We ran rev-vdW-DF2 on CH₃N(CH)CH₂CN(CH)CH₃(ads) on Co(0001) and found that its smallest bond length between C of the adsorbate and Co of the surface is 1.89 Å, its smallest bond length between N of the adsorbate and Co of the surface is 2.06 Å, its r_max(C–N), adsorbate-internal bonds is 1.48 Å and its internal C-C bond length of the adsorbate is 1.52 Å.
When CH3NHCHCH2 adsorbed on Co/Si-terminated CoSi(100) is calculated with rev-vdW-DF2, the smallest bond length between C of the adsorbate and Co of the surface is 2.03 Å, the smallest bond length between N of the adsorbate and Si of the surface is 1.99 Å, the internal C-C bond length of the adsorbate is 1.41 Å and the C–N bond length in the adsorbate is 1.48 Å.
When SiH₃CH₂CHCH₂ adsorbate on CoSi₂(111), Si-terminated is calculated with rev-vdW-DF2, the smallest bond length between C of the adsorbate and Co of the surface is 2.10 Å, the smallest bond length between C of the adsorbate and Si of the surface is 2.13 Å, the longest C-C bond length in the adsorbate is 1.51 Å, the C–Si bond length in the adsorbate is 1.90 Å and the Si–H bond length in the adsorbate is 1.49 Å.
When CH3CCHCCH2 adsorbed on Al/Co-terminated CoAl(110) is calculated with rev-vdW-DF2, the smallest bond length between C of the adsorbate and Co of the surface is 1.92 Å, the smallest bond length between C of the adsorbate and Al of the surface is 2.17 Å and the longest C-C bond length in the adsorbate is 1.52 Å.